First-principles data

ytterbium niobate (YbNbO4) in I4_1/amd was studied in HLE17 (remark: 4f levels left out), where its hole mass (harmonic mean over directions) equals 1.731 m_e.
Ti5CuNi2 in P42/mmc was studied in MACE-MPA-0 (machine-learned potential), where its formation energy equals -0.18 eV per atom.
Within PET-OMat-S (machine-learned potential), Ir6ScV in P4/mmm is found to have a lowest optical phonon at the zone centre (negative if imaginary) of 117.3 cm⁻¹.
As5BGa2In2 in C2 was studied in PET-OMAD-S+D3(BJ) (machine-learned potential), where its longitudinal speed of sound in a polycrystal equals 4.558 km/s, its transverse speed of sound in a polycrystal equals 2.452 km/s and its elastic Debye temperature equals 290.7 K.
Within vdW-DF2, V6W in R-3 is found to have a calculated band gap of 0.00 eV.
Within DFT-r2SCAN, Ba6MoW3O18 in R3 is found to have a volume of 14.9 Å³ per atom.
AlCo2Nb in P4/mmm was studied in DFT-PBEsol, where its volume equals 12.5 Å³ per atom.
AlNbTi2 in P4/mmm was studied in HSE12s, where its calculated band gap equals 0.00 eV.